* cubic Cr4Fe8AlGa3 (#215): DFT (r2SCAN) DOS within ~0.4 eV of EF 0.850 states/eV per atom, DOS spin polarization near EF 22.47 %, maximum site-projected spin moment 2.770 Bohr magnetons, ΔE_mix vs. F-43m CrFe2Al and F-43m CrFe2Ga -0.880 meV/atom
* trigonal Ti3Pt2NiGe3(11-20) surface (#156), 4.1 Å film: N12-SX electron affinity (EA) 3.51 eV
* tetragonal BaTa5O8 (#83), neutral O vacancy (site 2 of 2), 28-atom cell, from the pure elements: DFT (r2SCAN) formation energy E_f 6.13 eV
* tetragonal La3Cr2N6 (#139): DFT-PBEsol (remark: doubtful) maximum site-projected spin moment 0.000 Bohr magnetons, DOS spin polarization near EF 19.28 %
* orthorhombic La2Pt3AgGe4 (#21), Ge-site Sb (site 3 of 3), 1 in 12: DFT (LDA) DOS within ~0.4 eV of EF 0.446 states/eV per atom
* tetragonal LaNiGeN (#129), neutral Ni-on-Ge antisite defect, 32-atom cell, from the pure elements: vdW-DF2 (remark: doubtful: it includes the strain energy of another functional's geometry) formation energy E_f 0.42 eV
* rhombohedral Ba3Mn2CoO9 (#160): MS-B86bl DOS within ~0.4 eV of EF 0.241 states/eV per atom, DOS spin polarization near EF -74.59 %, maximum site-projected spin moment 2.614 Bohr magnetons
* monoclinic Rb2MoO2S2(001) surface (#15), 4.2 Å film: hybrid DFT (HSE06) ionisation energy 6.08 eV